Calculated properties

crystal, space group, system, method, remark, result
low-density amorphous InGaZnO₄ (5.24 g/cm³), -, "O atom (bonded to 3 In; 3.31 Å from the defect) at interstitial H (charge -1; as a hydroxyl; nearest metals Ga at 2.5 Å, In at 2.6 Å, In at 2.9 Å, Ga at 2.9 Å and In at 3.0 Å)", DFT (r2SCAN), "such values missed their lab check; a learned potential made the glass; metals trap two of the electrons, and in HSE06 such forms are almost never as stable as charge +1; includes a lasting rearrangement of the glass", quadrupole coupling C_Q of ¹⁷O 5.89 MHz; field-gradient asymmetry η 0.46
(2×2)-O_fcc/Ir(111) at θ_O = 0.25, -, "C atom (bonded to H and 2 C; C-C 1.38 to 1.48 Å) of intact adsorbed MgCp2, 0.98 nm⁻² coverage", RPBE ΔSCF on r2SCAN+rVV10 geometries, "not checked against measurements; partly dissociated, with a bond stretched by over 18%", "core-level C 1s binding-energy shift (relative to C bonded to H, 2 C and Mg in gaseous MgCp2, after adding the adsorbate-free surface's work function) -0.69 eV"
"aqueous Si(OSiH₃)₂F-OSiH₃ + H₂SO₄ reaction (Si–O cleavage, SiO₂ cluster model)", -, associative route in 1 M pre-associated etchant with 3 extra explicit solvent waters, r2SCAN-D4/SMD//B3LYP-D4, this method missed its lab check, "Gibbs energy of the reactant complex relative to the separated reactants (25 °C) 35.1 kJ/mol; Gibbs energy of the first transition state relative to the separated reactants (Si-O forms, 25 °C) 64.6 kJ/mol; Gibbs energy of the first intermediate relative to the separated reactants (adduct, 25 °C) 58.8 kJ/mol; Gibbs energy of the second intermediate relative to the separated reactants (adduct, 25 °C) 73.6 kJ/mol; Gibbs energy of the product complex relative to the separated reactants (25 °C) 43.6 kJ/mol"
amorphous Ga₂O₃, -, "O atom (bonded to 3 Ga; 4.00 Å from the defect) at an O vacancy holding two H (charge +2; as one H on metal and a hydroxyl; the missing O was bonded to 4 Ga; nearest metals Ga at 1.8 Å, Ga at 2.1 Å, Ga at 2.2 Å, Ga at 2.4 Å and Ga at 3.3 Å)", DFT (r2SCAN), such values missed their lab check; a learned potential made the glass, quadrupole coupling C_Q of ¹⁷O 5.89 MHz; field-gradient asymmetry η 0.31
a-MgSiO₃, -, "reaction Si-O + HF → Si-F + H-O of one molecule with one Si-O bond, for one 1.59 Å Si–O bond chosen for a low-energy transition state, attacked Si bonded to 4 O, leaving O bonded to 1 Si and 2 Mg at 90° and 135° to that bond", PBE0-D3(BJ) on r2SCAN+rVV10 geometries, a learned potential made the glass; the attacked bond doesn't fully break, calculated gap of the cell at Γ (in the product) 6.32 eV
CCCC(ads) → 2 C2(ads) on IrAl(110) with Al/Ir termination, -, -, optB88-vdW//rev-vdW-DF2, the same calculation in rev-vdW-DF2 missed its lab check, activation barrier from the adsorbed reactant 1.34 eV
one molybdenum atom on free-standing monolayer 1H-WS₂ with a vacancy of one tungsten and three of its sulfur neighbours (cut from the upper face), -, -, HSE06+rVV10 on r2SCAN+rVV10 geometries, not checked against measurements; the top is a crossing of two electronic states; assumes that the spin changes freely; leaving the opening costs more, barrier to pass through the sheet from where it lands (from above) 0.21 eV; barrier to pass through the sheet from where it lands (from below) 0.82 eV; barrier to pass through the sheet from its deepest site 0.85 eV
tetragonal Hf₀.₅Zr₀.₅O₂ in P42/nmc with Ge at 6.25% of the cation sites and uncompensated O vacancies at 1.56% of the O sites, -, "fully relaxed, single Hf₁₅Zr₁₅Ge₂O₆₃ SQS", DFT (LDA), "the same calculation in r2SCAN+rVV10 missed its lab check; the tetragonal cell is distorted, and is tetragonal only on average", energy relative to the polar Pca21 phase -4.7 meV per formula unit
gas-phase abstraction Ru(PhEt)(chd) + CH3 → Ru(cyclo[C(CH2CH2)CHCHCHCHCH])(chd) + CH4, -, "PhEt: ethylbenzene, chd: 1,3-cyclohexadiene", transition-state theory with Eckart tunneling on ωB97M-V//ωB97X-D3(BJ), not checked against measurements, "log10 of the rate constant in cm³ molecule⁻¹ s⁻¹ (100 °C, high-pressure limit) -20.1; log10 of the rate constant in cm³ molecule⁻¹ s⁻¹ (200 °C, high-pressure limit) -18.9; log10 of the rate constant in cm³ molecule⁻¹ s⁻¹ (300 °C, high-pressure limit) -18.0; log10 of the rate constant in cm³ molecule⁻¹ s⁻¹ (400 °C, high-pressure limit) -17.3"
"α-Al₂O₃ (0001) (hydroxylated, bridging OH: 15.3 nm⁻²)", -, "surface O atom (bonded to H and 2 Al, and to Zr of the adsorbate; donating 2 H bonds to O; level with the adsorbate-free surface's top heavy atom; one of 2 alike) beside the adsorbed product of the step O-H* + ZrCl4 → O-ZrCl3* + HCl, 0.73 nm⁻² coverage", HSE06 ΔSCF on r2SCAN+rVV10 geometries, "its lab check passed, but had no case like this; the product may have lower forms", "core-level O 1s binding energy (from the vacuum level of the adsorbate-free surface, calibrated to one measured line) 535.89 eV; core-level O 1s binding-energy shift (relative to the substrate's own line) 1.74 eV"
Ti3Si, P42/n, -, optB88-vdW//rev-vdW-DF2, -, harmonic enthalpy of formation at 298 K -0.460 eV/atom
Co5 cluster on Rh(111), -, not reacted with the substrate, RPBE, the same calculation in r2SCAN+rVV10 missed its lab check, energy of the heaped or upright form less the flat-lying form 0.64 eV
B1-phase AlN with Mg occupying 16.7% and Ti occupying 16.7% of cation sites, -, "fully relaxed, single Al₃₂Mg₈Ti₈N₄₈ SQS", r2SCAN+rVV10, -, volume per cation site 17.44 Å³
bare C54-TiSi2(001) versus amorphous SiO2 with 4.1 OH per nm², -, "initial uptake of HfCl4 after the inhibitor butylphosphonic acid (100 Pa; a layer with a one-molecule gap in each cell wherever it stays), precursor at 10 Pa", transition-state theory on r2SCAN+rVV10 (no better than guessing on published processes), "this method missed its lab check on sticking probabilities; first steps on ideal surfaces, not a film's selectivity; one patch of a glass that a learned potential made; the slab has a lower form; this approach missed its lab check on selectivity; uptake on SiO2 may be too high; uptake on TiSi2(001) is rough", log10 of the uptake rate on TiSi2(001) over that on SiO2 (150 °C) 0.0
decomposition of adsorbed CH₂CNC to adsorbed CH₂C and adsorbed CN on the Ru(0001) surface, -, -, r2SCAN+rVV10//rev-vdW-DF2, not checked against measurements, reaction energy (each species adsorbed separately) -0.88 eV
monoclinic HfO2, P21/c, "interstitial B, net spin 0 μB at charge +3 and 1 μB at charge +2, in a metastable form at charge +3", hybrid DFT (HSE06), one charge is never the lowest (negative U); the host also self-traps holes; such energies were too low in their lab check, vertical emission energy if radiative (hole capture at charge +2) 2.08 eV
gas-phase dissociative electron attachment e⁻ + InMe2Cl → InMe2 + Cl⁻, -, -, CCSD(T)//ωB97X-D3(BJ), not checked against measurements, thermochemical threshold energy at 0 K 0.80 eV
aqueous-phase reaction of HF₂⁻ with Ge(GeH₃)₃-GeH₃ (Ge cluster model) that breaks the Ge-Ge bond, -, "3 more waters included explicitly, 1 mol dm⁻³ etchant, proceeds directly with no adduct", PBE0-D3(BJ)/SMD//B3LYP-D4, this method missed its lab check; the change with temperature is unreliable; ωB97M-V's barriers for Ge and SiGe are far above those from measured etch rates, "log10 of the Eyring rate per bond in s⁻¹ (80 °C, 1 mol/L of etchant) -14.5"
gas-phase dissociative ionization e⁻ + TaEt → Ta + C2H5⁺ + 2 e⁻, -, -, B2GP-PLYP-D3(BJ)//ωB97X-D3(BJ), not checked against measurements; an atom's spin-orbit lowering may be too small, thermochemical threshold energy at 0 K 10.41 eV
[ZrF₂(H₂O)₆]²⁺ in aqueous solution, -, "eight-coordinate dodecahedral, singlet spin state", B3LYP-D4/C-PCM with no outer waters, -, highest harmonic wavenumber 3818 cm-1
F₂ precursor or reactant on a fluorinated hexagonal wurtzite ZnO(101̄0) surface with 11.9 fluorine atoms per nm², -, "molecular adsorption, coverage 0.75 nm⁻²", r2SCAN+rVV10, "not checked against measurements; the surface is metastable, as it has a lower form; at best metastable, as a reacted form is lower in r2SCAN+rVV10", adsorption energy (negative if bound) -0.29 eV
low quartz (SiO₂), -, "(Hf_Si–V_O) defect complex, charge +1, spin 1/2, about C1 symmetry, nucleus: Si with 3 O at 1.58 to 1.59 Å, with the most spin", r2SCAN on HSE06 geometries, this charge is never the stable one; the isotropic part lacks core polarization, isotropic ²⁹Si hyperfine coupling a -360 MHz; axial ²⁹Si hyperfine coupling b (A∥ = a + 2b) -29.9 MHz
gas-phase reaction Ga(NHMe)3 → GaH(NHMe)2 + HN=CH2, -, -, ωB97M-V//PBE0-D3(BJ) in PySCF, not checked against measurements, reaction enthalpy at 298 K 124.6 kJ/mol
magnesium–chlorine neutral-atom pair in isolation, -, "lowest-lying state found, measured from the free-atom dissociation limit", scalar-relativistic ωB97M-V, not checked against measurements, interaction energy (0.125 Å apart) 10370.1 eV; interaction energy (0.15 Å apart) 7615.5 eV; interaction energy (0.2 Å apart) 4442.8 eV; interaction energy (0.25 Å apart) 2791.5 eV; interaction energy (0.3 Å apart) 1873.1 eV; interaction energy (0.35 Å apart) 1332.1 eV